Task: estimate the ωB97M-V//ωB97X-D3(BJ) result for the gas-phase dissociation Zn(CH2SiMe3)Cl⁻ → Zn(CH2SiMe3) + Cl⁻ (remark: not checked against measurements).
Answer: dissociation energy D_0 1.48 eV

Q: What does CCSD(T)//ωB97X-D3(BJ) give for electron attachment to an isolated TeH(CF$_3$) molecule with dissociation into neutral TeH and the CF$_3$⁻ anion (remark: not checked against measurements)?
A: The thermochemical threshold at 0 K is 0.38 eV.